Task: estimate the HSE06 result for C replacing O, plus added F, near the interface of an amorphous HfO2 layer on amorphous InGaZnO4 (3.1 Å into the a-InGaZnO4 from interface 1) (remark: one site in one model; includes a wider rearrangement of the stack; an unsure charge correction; not checked against measurements).
Answer: reaction energy for defect passivation using F2 molecules as source or sink of atoms, Fermi level at the middle of the amorphous InGaZnO4 band gap (exothermic negative) -2.06 eV and passivation reaction energy with HF as source and 1/2 H2 as by-product, E_F at mid-gap of amorphous InGaZnO4 (negative if exothermic) 0.84 eV

Task: estimate the harmonic transition-state theory on RPBE//rev-vdW-DF2 result for the reaction SiH3N(CH3)2* → N(CH3)2* + SiH3* on Si-terminated tetragonal MoSi2(112) precovered with 3.6 (Cp) per nm² (lateral cell area: 1.65 nm²) (remark: the layer rearranges into a higher form than its reference, and a lower one may exist; the search may have missed a lower arrangement of the layer; may be too fast, as any rise to the separated fragments isn't counted).
Answer: log₁₀ of the reaction probability per gas-surface collision at 300 °C, without blocking by the layer -31.9

Q: What does r2SCAN+rVV10 give for Bi at the Se position in alpha-germanium(II) selenide?
A: The QTAIM charge of the Bi atom with the defect in the +1 charge state is 0.24 e and the QTAIM charge of the Bi atom with the defect in the -1 charge state is -0.11 e.

Task: estimate the DD-r2SCAN result for Si on Ge's site next to interstitial F in diamond-cubic Ge (Fd-3m) (in its lowest form at each charge).
Answer: relaxation volume in charge state +1 with the Fermi level at the valence band maximum 15.2 Å3, ΔV_rel (q = +1, E_F = E_C) 23.0 Å3, slope of defect formation energy vs. (001) biaxial tensile strain, charge state +1, Fermi level at VBM -91 meV/%, strain derivative of the defect formation energy for uniaxial stress along [110] (tensile strain positive), charge state +1, E_F at the VBM, minimum over defect orientations -85 meV/% and strain coefficient of the formation energy (tension positive) for uniaxial loading along [110] with free lateral relaxation, most positive over orientations, charge +1, Fermi level at E_V -4 meV/%

Task: estimate the HSE06 (relaxed in HSE06) result for interstitial chlorine in low-density amorphous InGaZnO4 (4.75 g/cm³) (site average) (remark: a learned potential made the glass; not checked against measurements; a lower hop is often missed; one hop doesn't show how mobile it is).
Answer: lowest energy barrier for one Cl jump between sites at charge state -1 0.82 eV

Q: What does binary-encounter-Bethe (BEB) theory on G0W0 levels//ωB97X-D3(BJ) give for gaseous AsH2(hmds) (name: (bis(trimethylsilyl)amino)arsine) (remark: not checked against measurements)?
A: The σ_ion (total, electron impact, 70 eV) is 33.4 Å², the σ_ion (total, electron impact, 100 eV) is 31.8 Å², the σ_ion (total, electron impact, 200 eV) is 24.4 Å², the σ_ion (total, electron impact, 500 eV) is 13.9 Å² and the σ_ion (total, electron impact, 1000 eV) is 8.34 Å².

Q: What does LAK on r2SCAN geometries give for an H atom (of a hydroxyl; nearest O at 0.983 and 1.87 Å; its O has Ga at 1.87 Å (which has 4 O), In at 2.17 Å (6 O)) at interstitial H (charge +1; as a hydroxyl; nearest metals Ga at 2.3 Å, In at 2.6 Å, In at 2.8 Å, Ga at 3.1 Å and In at 3.2 Å) in In-Ga-Zn oxide (amorphous, 2:1:1 metal atomic ratio) (remark: such values missed their lab check, which had only other elements; a learned potential made the glass; includes a lasting rearrangement of the glass)?
A: The ²H quadrupole coupling C_Q (eQV_zz/h) is 0.241 MHz and the asymmetry η_Q of the quadrupole coupling tensor is 0.09.

Task: estimate the PBEsol on r2SCAN geometries result for aluminum in place of an tantalum atom in amorphous Ta4N (site average) (remark: not checked against measurements; a learned potential made the glass; sites were chosen for an easy hop of the host's atom).
Answer: binding energy of the solute–V_Ta pair at neighbouring sites (positive = bound) 0.03 eV

Task: estimate the r2SCAN with HSE06 band edges + a hydrogenic model with r2SCAN's band mass result for S on As's site in luzonite Ga3AlAs4 (P-43m) (an ordered alloy, in the growth that favours it most, with chemical potentials relative to the elements of -1.84 eV for S and -0.9 eV for As) (remark: not checked against measurements).
Answer: energy of formation for net charge 0 with the electron chemical potential at the VBM 1.54 eV

Q: What does transition-state theory on r2SCAN+rVV10 give for one H2O molecule in Nb2O5 in the amorphous state (one amorphous cell, at the diffusion path's bottleneck, nearest atom 1.68 Å from its center in the gas-free matrix, minimum penetrant–matrix distance H–O 1.69 Å) (remark: not checked against measurements; a learned potential made the glass; bonds of the glass change; may hold only below about 10^-8 Pa; for the intact gas, which may also react with the glass; what the saddle joins is unconfirmed; the barrier is only a lower bound for its path; one of the path's saddles is unconfirmed, so the barrier may be too low; a lower path may be missing; uncertain by an order of magnitude or more; a real film may be far more permeable)?
A: The decadic logarithm of the gas permeability coefficient in mol·m⁻¹·s⁻¹·Pa⁻¹ for that cell at infinite dilution and 25 °C is -28.2.

Q: What does HSE06 on r2SCAN geometries give for Na_Al at an (a+c)-type threading mixed dislocation in hexagonal AlN (aluminium nitride) (P63mc) (1/3⟨11-23⟩ dislocation on (1-100), line parallel to [0001], energetically preferred core among those found, defect–defect distance along the line 10.0 Å) (remark: not checked against measurements)?
A: The stable q (core site, E_F − E_V = E_g/2) is -2 e, the most stable charge state in the bulk with the Fermi level at mid-gap is -2 e, the core-site defect level (0/-2) above bulk E_v is 2.55 eV, the Fermi level above the bulk VBM at which the defect in the bulk changes between charge states +1 and -1 is 1.16 eV and the Fermi level above the bulk VBM at which the defect in the bulk changes between charge states -1 and -2 is 1.83 eV.

Task: estimate the collision-limit rate theory on CCSD(T)//ωB97X-D3(BJ) result for the protolytic elimination of HCl from NiCl2 + CH3SH to form Ni(CH3S)Cl in the gas phase (remark: the same calculation in ωB97M-V missed its lab check on rates; no saddle was found, and the real rate may be far lower; a large T1 diagnostic).
Answer: upper bound on log10(k_∞/cm³ molecule⁻¹ s⁻¹) at 100 °C -14.0, upper bound on log10(k_∞/cm³ molecule⁻¹ s⁻¹) at 200 °C -12.9, upper bound on log10(k_∞/cm³ molecule⁻¹ s⁻¹) at 300 °C -12.2 and upper bound on log10(k_∞/cm³ molecule⁻¹ s⁻¹) at 400 °C -11.7

Q: What does RPBE//r2SCAN+rVV10 give for the etch step (*Si)2(*SiBr)SiBr + F(g) → (*Si)2SiBrF + *SiBr• (F• breaking the Si-Si dimer bond) on dimer-reconstructed Si(100)-(2×1) surface with each dimer atom capped by one Br (A = 1.18 nm² per surface cell) (remark: r2SCAN+rVV10 missed its lab check on barriers; a barrierless path may exist; a lower path may exist; its electronic state is in doubt; other bonds change too; semilocal DFT tends to lower or remove radicals' barriers; the etchant has already bound at the start; the path was followed in a higher electronic state; the saddle covers only part of the step; the saddle may be that of another motion)?
A: The reverse activation barrier, E_a,rev is 0.19 eV.

Q: What does PBEsol give for a single Pd adatom at a close-packed step of Ta(110) (remark: the same calculation in r2SCAN+rVV10 missed its lab check on metal adatoms)?
A: The E_ads(step foot) relative to the gas-phase atom (negative = exothermic) is -5.779 eV.

Task: estimate the r2SCAN with half a core hole result for an O atom (neighbours Ga at 1.94 Å (which has 5 O), Zn at 1.99 Å (4 O), In at 2.15 Å (6 O)) in In-Ga-Zn oxide (amorphous, 2:3:1 metal atomic ratio) (sample 5, generated by quenching, no defect introduced, smeared by 1 eV, energy axis anchored to the peak position measured for ZnO) (remark: such values missed their lab check; a learned potential made the glass).
Answer: E_peak (O K-edge XAS, peak 5 of 5) 547.4 eV

Task: estimate the r2SCAN on r2SCAN+rVV10 geometries result for a Cl atom (bonded to La of the surface; accepting 4 H bonds from O) of reacted SiCl4 (split into Cl3Si (on O) and Cl (on La)) on hydroxylated (0001) surface of hexagonal La2O3 with 10.0 OH groups per nm² (θ = 0.83 nm⁻²) (remark: one of several forms of this termination; the surface is metastable, as it has a lower form; other products may be lower; a little less sure, as it converged slowly).
Answer: atoms-in-molecules (AIM) charge on Cl with the core vacancy present and its charge counted 0.01 e and core-hole-induced increase in the adsorbate's Bader electron count (overestimates CT) 0.18

Task: estimate the TASK result for a Ga vacancy near the interface of SiO2 on GaN(1-100) (6.2 Å into the GaN from interface 2, at a site bonded to 4 N) (remark: one site in one model; one charge is only metastable; the defect moves or rebonds away from this site; a broken-symmetry spin state; the same calculation in HSE06 missed its lab check).
Answer: E(+2/+1) − E_V, with E_V of GaN -0.32 eV

Q: What does r2SCAN ΔSCF give for an In atom (with a share of the trapped electrons; neighbours O at 2.13, 2.18, 2.18 and 2.31 Å; nearest metal In at 2.78 Å; 2.52 Å from the defect) at interstitial H (charge -1; as a hydroxyl; nearest metals In at 2.5 Å, In at 2.5 Å, In at 2.7 Å, Zn at 2.8 Å and In at 2.9 Å) in amorphous In-Zn oxide (In:Zn = 1:1) (remark: not checked against measurements; a learned potential made the glass; it may ionize in a larger cell; metals trap two of the electrons, and in HSE06 such forms are almost never as stable as charge +1; without the cell's charged background, about 0.2 eV higher per unit of positive charge)?
A: The In 3d XPS binding energy shift vs. the mean over In atoms in the defect-free film is -0.34 eV.

Q: What does r2SCAN give for Ir-site Mo at the [1-10] symmetric tilt Σ3 (111) grain boundary in CsCl-type IrAl (solute coverage of one atom per 0.62 nm²) (remark: not checked against measurements; the fracture surfaces are metastable)?
A: The ΔW_sep per solute atom (Rice-Wang), solute at the most stable site of either fracture surface, negative for embrittlement is -0.62 eV, the Δ(2γ_int), solute at its most stable site on either fracture surface is -0.16 J/m² and the fracture-surface segregation energy, lowest over the sites of both surfaces, relative to substitutional solute in bulk IrAl (negative = attractive) is 0.24 eV.

Task: estimate the r2SCAN result for a Ga atom (bonded to 5 O; 3.60 Å from the defect) at an O vacancy holding one H (charge +1; as H on metal; the missing O was bonded to 3 Ga; nearest metals Ga at 1.9 Å, Ga at 2.0 Å, Ga at 2.1 Å, Ga at 3.0 Å and Ga at 3.5 Å) in amorphous GaZnO_x (Ga/Zn = 5/1) (remark: not checked against measurements; a learned potential made the glass; without the cell's charged background, about 0.2 eV higher per unit of positive charge; with the core hole its sign may differ).
Answer: Ga 1s XPS binding energy shift (initial-state approximation) referenced to the mean of all Ga sites in the defect-free film -0.17 eV and defect-induced initial-state shift in the Ga 1s binding energy of the same atom 0.07 eV

Task: estimate the r2SCAN with semicore states result for a Zn atom (bonded to 6 O at 1.92 to 2.48 Å) in amorphous GaZnO_x (Ga/Zn = 1/1) (no defects, quench #5) (remark: such values missed their lab check; a learned potential made the glass).
Answer: C_Q (e²qQ/h) of ⁶⁷Zn -28.5 MHz

Task: estimate the LAK on r2SCAN geometries result for an O atom (bonded to 1 In and 3 Zn; 3.26 Å from the defect) at interstitial H (charge -1; as H on metal; nearest metals Zn at 1.7 Å, In at 2.0 Å, Zn at 2.7 Å, In at 2.8 Å and Zn at 2.9 Å) in amorphous In-Zn oxide (In:Zn = 1:2) (remark: such values missed their lab check; a learned potential made the glass; usually not the lowest form at this charge; includes a lasting rearrangement of the glass).
Answer: ¹⁷O quadrupolar coupling constant C_Q -2.45 MHz

Task: estimate the G0W0@ωB97X-D3(BJ)//ωB97X-D3(BJ) result for gaseous GaH2Ph (name: dihydrido(phenyl)gallium) (remark: not checked against measurements).
Answer: negative of the energy of occupied level 2 relative to vacuum, counted from the highest, degenerate levels grouped 10.2 eV, negative of the energy of occupied level 3 relative to vacuum, counted from the highest, degenerate levels grouped 11.0 eV, negative of the energy of occupied level 4 relative to vacuum, counted from the highest, degenerate levels grouped 12.2 eV, negative of the energy of occupied level 5 relative to vacuum, counted from the highest, degenerate levels grouped 12.6 eV, negative of the energy of occupied level 6 relative to vacuum, counted from the highest, degenerate levels grouped 13.3 eV and negative of the energy of occupied level 7 relative to vacuum, counted from the highest, degenerate levels grouped 14.5 eV

Task: estimate the PBEsol result for the band of the bend of CH bonded to two C and three W (mixed with the skeletal bend at CH bonded to two C and three W; bend of CH bonded to two C and two W; the 3rd highest in wavenumber of 3 such; one mode per cell) at the reacting site after the step RuCp2 → Ru(C5H5)* + C5H5* on bare W(110) (1.1 nm² cell) (remark: such values missed their lab check in r2SCAN+rVV10; the product may have lower forms).
Answer: harmonic frequency 723 1/cm